{"formula": "CaGa₄O₇", "sg": "C2/c, monoclinic", "case": "point defect Sn(Ga) (site 1 of 2), substituted fraction x = 1/8", "xc": "MACE-MPA-0 (machine-learned potential)", "ΔE_sub [eV]": 1.73}
{"formula": "TaSn₃S₄Se₄", "sg": "P2/m, monoclinic", "case": "point defect Te(S) (next to 2 Sn and 1 Ta), substituted fraction x = 1/8", "xc": "PET-MAD-S 1.6 (machine-learned potential)", "remark": "doubtful: it includes the strain energy of another functional's geometry", "ΔE_sub [eV]": 0.76}
{"formula": "Ga₈Ge", "sg": "C2/m, monoclinic", "case": "point defect Li(Ga) (next to 8 Ga and 1 Ge), substituted fraction x = 1/24", "xc": "r²SCAN", "remark": "doubtful", "ΔE_sub [eV]": -0.75}
{"formula": "ST12 Ge", "case": "point defect Cd(Ge) (site 1 of 2), substituted fraction x = 1/48", "xc": "HSE06", "ΔE_sub [eV]": 1.72}
{"formula": "Cd₅ZnS₃Te₃", "sg": "Cm, monoclinic", "case": "point defect In(Cd) (site 2 of 5), substituted fraction x = 1/15", "xc": "PET-OMat-S (machine-learned potential)", "ΔE_sub [eV]": 0.58}
{"formula": "V2GaC", "sg": "P63/mmc", "case": "Cr substituting for V, 1 in 16", "xc": "r²SCAN", "ΔE_sub [eV]": 1.16}
{"formula": "Zr₅Co₂Ga", "sg": "I4/mcm, tetragonal", "case": "point defect Zn(Ga), substituted fraction x = 1/4", "xc": "r2SCAN+rVV10", "ΔE_sub [eV]": 0.96}
{"formula": "CaZn₂GaSi", "sg": "I4̄m2, tetragonal", "case": "point defect Cd(Ga), substituted fraction x = 1/5", "xc": "HSE06", "ΔE_sub [eV]": 0.40}
{"formula": "LaRhSn2", "sg": "C2/m", "case": "Ba substituting for La (14-fold site), 1 in 8", "xc": "r²SCAN", "ΔE_sub [eV]": 0.73}
{"formula": "alpha-Nb₂C", "sg": "Pnma, orthorhombic", "case": "substitutional vanadium impurity at the Nb site (site 2 of 2), substituted fraction x = 1/16", "xc": "r2SCAN+SOC", "remark": "doubtful: it includes the strain energy of another functional's geometry", "ΔE_sub [eV]": 0.38}
{"formula": "Zr₃Se₂Te₄", "sg": "P3̄m1, trigonal", "case": "point defect As(Se), substituted fraction x = 1/8", "xc": "MACE-MPA-0 (machine-learned potential)", "remark": "doubtful: it includes the strain energy of another functional's geometry", "ΔE_sub [eV]": 1.86}
{"formula": "Cs₂LiRhCl₆", "sg": "P3̄m1, trigonal", "case": "point defect S(Cl), substituted fraction x = 1/18", "xc": "HSE06", "ΔE_sub [eV]": 2.28}
{"formula": "Cu₂CdSnSe₂Te₂", "sg": "Fmm2, orthorhombic", "case": "point defect Ag(Cu), substituted fraction x = 1/8", "xc": "MS0", "remark": "doubtful: it includes the strain energy of another functional's geometry", "ΔE_sub [eV]": 0.02}
{"formula": "Nb3Cr3C", "sg": "Fd-3m", "case": "Ti substituting for Nb, 1 in 12", "xc": "HSE06", "ΔE_sub [eV]": -0.15}
{"formula": "Ag2HgI4", "sg": "P-42m", "case": "Au substituting for Hg, 1 in 4", "xc": "r²SCAN", "ΔE_sub [eV]": 1.41}
{"formula": "Mg6YAg4", "sg": "P-6m2", "case": "Li substituting for Mg (4-fold site), 1 in 18", "xc": "MACE-MPA-0 (machine-learned potential)", "ΔE_sub [eV]": 0.07}